Simulation summary

- tetragonal Rb₂PbMgBr₆ (rubidium lead magnesium bromide) [P4/mmm], at 1.5 GPa: PBE lattice parameter along the a axis 5.660 Å, lattice parameter c 11.00 Å, density 4.156 g/cc, mean nearest-neighbor separation 2.931 Å, Mg-site bond length averaged over the 2 nearest neighbours 2.534 Å
- orthorhombic RuCo₂PtSi₈ (ruthenium cobalt platinum silicide) [Pmmm]: PBEsol volume 14 Å³ per atom
- tetragonal Sr₂ZrSnO₆ (strontium zirconium tin oxide) [P4/m]: PBE formation enthalpy -2.8 eV per atom
- orthorhombic SnGe₂SiO₈ [Pmmm]: r2SCAN+rVV10 harmonic mean of the directional hole effective masses 1.391 m_e